## GaAlNP (P3m1), Fe substituting for Ga, 1 in 9
PET-OMat-S (machine-learned potential) results
ΔE_sub: 1.45 eV

## rhombohedral AuPd (R-3m), Hg replacing Au, 1/16 substitution
DFT-LDA results
ΔE_sub: -0.33 eV

## triclinic TeSe5 (P1), Bi replacing Se (site 3 of 5), 1/25 substitution
DFT (PBEsol) results
ΔE_sub: -0.18 eV

## monoclinic B2NP (Cm), S replacing N (site 2 of 3), 1/6 substitution
MACE-MPA-0 (machine-learned potential) results
ΔE_sub: 1.15 eV

## cubic NbCa3O4 (Pm-3m), Na replacing Ca, 1/12 substitution
DFT (PBE) results
remark: doubtful: it includes the strain energy of another functional's geometry
ΔE_sub: 1.18 eV

## w-BN, Ti replacing B, 1/24 substitution
WC results
remark: doubtful: it includes the strain energy of another functional's geometry
ΔE_sub: 5.47 eV

## monoclinic TiSrO3 (Pm), Ga replacing Ti, 1/6 substitution
DFT (r2SCAN) results
remark: doubtful: it includes the strain energy of another functional's geometry
ΔE_sub: 6.01 eV

## rhombohedral Co3RuGeSi3 (R3), Fe replacing Ru, 1/4 substitution
DFT (PBE) results
ΔE_sub: 0.21 eV